Computed values

PBEsol on HSE06 geometries gives a vacancy of Ga next to interstitial H in wurtzite GaN (P63mc) (charge -1, spin 1/2, about C1 symmetry, nucleus: Ga with 4 N at 1.93 to 1.96 Å, 1.93 Å from the atom with the most spin) (remark: the isotropic part lacks core polarization) a gallium-69 contact hyperfine constant of -75.2 MHz and an axial hyperfine coupling constant b of ⁶⁹Ga (with A∥ = a + 2b) of 1.43 MHz.
HSE06 gives a V(In)-W(In) pair in monoclinic IGZO (P2/m) (Ga and Zn ordered in rows, charge +1, spin 1/2, on the In site with 6 O at a mean 2.19 Å and the In site with 6 O at a mean 2.19 Å, about C1 symmetry, nucleus: Ga with 5 O at 1.87 to 2.16 Å, 4.78 Å from the atom with the most spin) (remark: the isotropic part lacks core polarization) a gallium-69 contact hyperfine constant of -3.31 MHz and an axial hyperfine coupling constant b of ⁶⁹Ga (with A∥ = a + 2b) of 0.22 MHz.
DD-PBE0 on HSE06 geometries predicts that a vacancy of Ga next to a vacancy of P in zinc-blende GaP (F-43m) (charge -1, spin 1/2, about Cs symmetry, nucleus: Ga with 4 P at 2.36 to 2.38 Å, 3.73 Å from the atom with the most spin, mean of 2 alike) (remark: this charge is never the stable one; the isotropic part lacks core polarization) has a gallium-69 contact hyperfine constant of 41.2 MHz and an axial hyperfine coupling constant b of ⁶⁹Ga (with A∥ = a + 2b) of 2.02 MHz.
r2SCAN on HSE06 geometries predicts that Si on Ga's site next to interstitial O in beta-Ga2O3 (C2/m) (charge 0, spin 1/2, on the Ga site with 4 O at a mean 1.84 Å, about C1 symmetry, nucleus: Ga with 6 O at 1.92 to 2.09 Å, 3.38 Å from the atom with the most spin) (remark: this charge is never the stable one; the isotropic part lacks core polarization; in a test radical the isotropic part was over 25% off the all-electron value) has a gallium-69 contact hyperfine constant of -26.3 MHz and an axial hyperfine coupling constant b of ⁶⁹Ga (with A∥ = a + 2b) of 0.90 MHz.